{"formula": "Mo(HF)(NH)F₂ on Mo/N-terminated β-Mo₂N(001)", "xc": "rev-vdW-DF2", "remark": "some starts fell apart, so it may be short-lived", "smallest bond length between Mo of the adsorbate and N of the surface [Å]": 2.02, "shortest Mo_ads–Mo_surf distance [Å]": 2.54, "smallest bond length between F of the adsorbate and Mo of the surface [Å]": 2.11, "smallest bond length between N of the adsorbate and Mo of the surface [Å]": 2.16, "d_max(Mo-F) within the adsorbate [Å]": 2.26, "F-H bond length of the adsorbed species [Å]": 1.05}